- CuAl3As2S2 (P-4m2, No. 115): mBJ hole effective mass (harmonic mean over directions) 0.890 m₀
- C10H5Cl2NO2 (P-1, No. 2), at 2 GPa: r2SCAN-L (remark: doubtful) hole effective mass (harmonic mean over directions) 4.903 m₀
- SiSe2 (silicon diselenide) (P-3m1, No. 164), +0.75% equibiaxial strain in (0001): LDA (VWN) hole effective mass (harmonic mean over directions) 0.363 m₀
- HgTl2PbBr4 (C2/m, No. 12): GLLB-SC hole effective mass (harmonic mean over directions) 0.597 m₀
- ordered Sr3Si0.75Ge0.25O (Pm, No. 6), uniaxial strain ∥ [001]: +3%: DFT (r2SCAN) hole effective mass (harmonic mean over directions) 0.219 m₀, E_strained − E_unstrained 4.832 meV atom⁻¹, axial stress under uniaxial loading (tensile positive) 1.985 GPa
- C6H7NO3 (P21/m, No. 11), at 6 GPa: rVV10 (remark: doubtful) hole effective mass (harmonic mean over directions) 1.798 m₀
- CuBSSe (Cc, No. 9), at 12 GPa: DFT-PBEsol hole effective mass (harmonic mean over directions) 0.325 m₀
- ordered CuI0.75Cl0.25 (P-43m, No. 215), -1.5% equibiaxial strain in (001): DFT-PBEsol hole effective mass (harmonic mean over directions) 0.437 m₀, E_strained − E_unstrained 1.676 meV atom⁻¹, average in-plane normal stress (+ tensile, − compressive) -0.674 GPa
- C6H5I2N (P212121, No. 19): r2SCAN+D3(BJ) hole effective mass (harmonic mean over directions) 3.971 m₀
- Al8C2S7O (Cm), +1.5% biaxial strain in the (010) plane: MS-PBEl (remark: doubtful) hole effective mass (harmonic mean over directions) 0.898 m₀
- ordered Hg0.4Zn0.6S (R3m, No. 160): DFT (r2SCAN) hole effective mass (harmonic mean over directions) 0.384 m₀
- Mg4CdHgSe6 (P1): hybrid DFT (HSE06) (remark: doubtful) hole effective mass (harmonic mean over directions) 0.453 m₀
- Cs2SeS2 (Cmc21, No. 36), uniaxial strain ∥ [001]: -3%: DFT-PBEsol hole effective mass (harmonic mean over directions) 2.120 m₀, E_strained − E_unstrained 2.019 meV atom⁻¹, axial stress under uniaxial loading (tensile positive) -0.631 GPa
- BaCdTiSe4 (P21/m, No. 11), in the BaSrTiSe4 lattice: DFT (r2SCAN) (remark: doubtful: a control may not isolate what it is meant to, or may not be quite as described) hole effective mass (harmonic mean over directions) 0.978 m₀
- Rb2TlLuCl6 (P4/mmm, No. 123): DFT-PBEsol hole effective mass (harmonic mean over directions) 0.224 m₀
- PdTeBr (C2/m): vdW-DF-cx (remark: doubtful: the gap is so narrow that the bands may be inverted) hole effective mass (harmonic mean over directions) 0.550 m₀
- K5CuAs2 (R-3m, No. 166): DFT-PBEsol (remark: doubtful) hole effective mass (harmonic mean over directions) 3.101 m₀
- YCdAsO (P4/nmm, No. 129), in the YZnAsO lattice: DFT-PBEsol hole effective mass (harmonic mean over directions) 0.284 m₀, Voigt–Reuss–Hill shear modulus 55.65 GPa, Hill Young's modulus EH 143.9 GPa, elastic stiffness c11 223.4 GPa, elastic stiffness c12 92.83 GPa
- KIBr2 (R-3m): SCAN hole effective mass (harmonic mean over directions) 2.084 m₀
- NaSrHgBi (F-43m, No. 216): GLLB-SC hole effective mass (harmonic mean over directions) 0.279 m₀
- InB6Sb7 (R3, No. 146): DFT-PBEsol hole effective mass (harmonic mean over directions) 0.195 m₀
- Ba2In2O5 (barium indate) (P21/c, No. 14): DFT (LDA) (remark: doubtful) hole effective mass (harmonic mean over directions) 3.347 m₀
- Pb4H6Cl10Si4 (P-1, No. 2): rVV10 (remark: doubtful) hole effective mass (harmonic mean over directions) 4.618 m₀
- SnSi3O8 (C2), +3% biaxial strain in the (001) plane: DFT-PBEsol (remark: doubtful: the cell's symmetry or starting geometry may have kept it from a lower structure) hole effective mass (harmonic mean over directions) 2.730 m₀, E_strained − E_unstrained 1.617 meV atom⁻¹
- Al6GaP4As3 (R3m, No. 160), +1.6% equibiaxial strain in (0001): DFT-PBEsol hole effective mass (harmonic mean over directions) 0.283 m₀, E_strained − E_unstrained 5.768 meV atom⁻¹, average in-plane normal stress (+ tensile, − compressive) 2.672 GPa
- K5HBr4 (R-3m, No. 166): DFT (r2SCAN) hole effective mass (harmonic mean over directions) 6.067 m₀
- Ga2S3 (gallium sesquisulfide) (Cm, No. 8), uniaxial strain ∥ [001]: -0.8%: DFT-PBEsol (remark: doubtful) hole effective mass (harmonic mean over directions) 1.046 m₀
- C18H4Cl4As4S4 (P-1, No. 2): r2SCAN+D4 (remark: doubtful) hole effective mass (harmonic mean over directions) 2.527 m₀
- Hf4SnS9Se (P3m1, No. 156): vdW-DF hole effective mass (harmonic mean over directions) 0.318 m₀
- BeGa2Te4 (I-4, No. 82), +2% equibiaxial strain in (001): hybrid DFT (HSE06) (remark: doubtful: the result may have an error that comes from the set-up or the analysis) hole effective mass (harmonic mean over directions) 0.334 m₀
- Ag2LaSbTe3S (Pm, No. 6), in the Na2LaSbTe3S lattice: r2SCAN+D3(BJ)+SOC hole effective mass (harmonic mean over directions) 0.303 m₀
- Ca3V2O8 (calcium orthovanadate) (C2/m, No. 12), uniaxial strain ∥ [010]: -0.75%: DFT-PBEsol hole effective mass (harmonic mean over directions) 2.227 m₀, E_strained − E_unstrained 0.277 meV atom⁻¹, axial stress under uniaxial loading (tensile positive) -0.856 GPa